{"compound": "Ba2VN3", "space_group": "#64", "system": "O on the N site (O_N), site 8f at 0 0.1 0.37, in the growth that favours it most", "method": "r2SCAN with HSE06 band edges", "remark": "further charges may be stable", "defect formation enthalpy with the Fermi energy at midgap [eV]": -0.65}
{"compound": "Mg2SiO4 (dimagnesium silicate)", "space_group": "#164", "system": "Si on the Mg site (SiMg), site 3f at 0.5 0 0.5, in the growth that favours it most", "method": "r2SCAN with HSE06 band edges", "defect formation enthalpy with the Fermi energy at midgap [eV]": 1.19}